{"formula": "Ti5NbC2N4", "sg": "P3m1", "case": "neutral Nb-on-Ti antisite (site 4 of 5), 48-atom cell, from the pure elements", "xc": "PBEsol", "energy of formation [eV]": 1.38}
{"formula": "Mo15Ta", "sg": "Pm-3m", "case": "neutral molybdenum vacancy defect (site 3 of 4), 32-atom cell, Ta-rich growth conditions", "xc": "HSE06", "remark": "doubtful: it includes the strain energy of another functional's geometry", "energy of formation [eV]": 4.13}
{"formula": "Fr4P2Zn", "sg": "R-3m", "case": "substitutional selenium impurity at the phosphorus site, 1-in-8 replacement", "xc": "PBEsol", "calculated occupied-unoccupied gap [eV]": 0.000}
{"formula": "Bi2S2Se", "sg": "Immm", "xc": "rev-vdW-DF2", "remark": "doubtful", "conduction-band effective mass [m_e]": 0.17}
{"formula": "GeSeTe", "sg": "P3m1", "xc": "rev-vdW-DF2", "calculated band gap E_g [eV]": 0.00}
{"formula": "BC4N4Rb", "sg": "I4_1/a", "case": "neutral rubidium vacancy defect, 40 atoms per supercell, pure elements as reference", "xc": "LDA", "remark": "doubtful: it includes the strain energy of another functional's geometry", "energy of formation [eV]": 7.64}
{"formula": "AlGaS4Zn", "sg": "I-4", "xc": "HSE06@PBE", "calculated widest DOS gap near the Fermi level E_F [eV]": 4.010, "calculated occupied-unoccupied gap [eV]": 4.010}
{"formula": "Cd2HgTe3", "sg": "Cmc21", "xc": "HSE06", "remark": "doubtful: it includes the strain energy of another functional's geometry", "excess enthalpy over a mechanical mixture of P63mc HgTe and P63mc CdTe [meV per atom]": 2.481}
{"formula": "Br4I2PdRb2", "sg": "I4/mmm", "case": "substitutional selenium impurity at the bromine site, 1-in-16 replacement", "xc": "PBEsol", "remark": "doubtful", "substitutional energy [eV]": 1.11}
{"formula": "Mn6N", "sg": "C2/m", "case": "neutral hydrogen in an interstitial position, 28-atom host supercell", "xc": "vdW-DF3-opt1", "D(E) averaged from about 0.4 eV below to about 0.4 eV above E_F [states/eV per atom]": 1.124}
{"formula": "CrNi4", "sg": "I4/m", "case": "(001) surface plane, film 3.4 angstroms in thickness", "xc": "MACE-MPA-0 (machine-learned potential)", "E_surf [J/m^2]": 2.22}
{"formula": "Zr5SnGe2", "sg": "Fmmm", "case": "Sb substituting for Ge, 1 in 8", "xc": "r²SCAN", "a [angstrom]": 10.23, "unit-cell edge length b [angstrom]": 10.26, "c lattice constant [angstrom]": 12.80, "average distance from the dopant site to its 9 nearest neighbors [angstrom]": 2.903, "per-atom volume change ΔV/V_0 [%]": 1.114}
{"formula": "GeScTe", "sg": "P4/nmm", "case": "(100) surface plane, film 13.4 angstroms in thickness", "xc": "HSE06", "remark": "doubtful: it includes the strain energy of another functional's geometry", "E_surf [J/m^2]": 0.98}
{"formula": "Co2Sn3Y3", "sg": "C2/m", "xc": "MACE-MPA-0 (machine-learned potential)", "E_form [eV/atom]": -0.52}
{"formula": "Cd6S5Se", "sg": "Cm", "case": "neutral sulfur vacancy defect (site 4 of 5), 24 atoms per supercell, pure elements as reference", "xc": "PET-OMat-S (machine-learned potential)", "energy of formation [eV]": 2.62}
{"formula": "CePtBi", "sg": "F-43m", "xc": "MS1", "E_form [eV/atom]": -1.07}
{"formula": "HfPdRhSn", "sg": "F-43m", "xc": "v2-sregTM", "D(E) averaged from about 0.2 eV below to about 0.2 eV above E_F [states/eV per atom]": 0.575, "Fermi velocity averaged over the Fermi surface [10⁵ m/s]": 3.849}
{"formula": "KCl2", "sg": "C2/m", "case": "(010) surface, 4.3 Å film", "xc": "HSE12", "calculated E_g (direct) [eV]": 4.714}
{"formula": "Fe6GaSi", "sg": "P4/mmm", "xc": "r²SCAN", "net spin moment [μ_B/atom]": 1.68}
{"formula": "Cr2STe5Ti", "sg": "Cm", "xc": "PBEsol+DMFT", "maximum PM-phase persistent d-shell moment [μ_B]": 3.192, "largest instantaneous d-shell moment m_inst [μ_B]": 3.445}
{"formula": "ordered Ta0.125Nb0.875", "sg": "I4/mmm", "case": "neutral niobium antisite on the tantalum site, 32-atom host supercell", "xc": "r²SCAN+SOC", "D(E) averaged from about 0.4 eV below to about 0.4 eV above E_F [states/eV per atom]": 1.381}
{"formula": "Sc3SeS2", "sg": "Immm", "xc": "HSE06", "calculated band gap E_g [eV]": 0.00}
{"formula": "In3GaAsSb3", "sg": "R3m", "xc": "HSE06", "calculated band gap E_g [eV]": 0.00}
{"formula": "Cu2O4SnZn", "sg": "Pmm2", "case": "substitutional magnesium impurity at the copper site (site 1 of 2), 1-in-8 replacement", "xc": "r²SCAN+D3(BJ)", "remark": "doubtful: the cells may differ in a second way, such as a distortion that only some of them made, so their differences needn't come from the stated change", "a [angstrom]": 5.266, "unit-cell edge length b [angstrom]": 10.86, "c lattice constant [angstrom]": 4.044, "per-atom volume change ΔV/V_0 [%]": -4.154}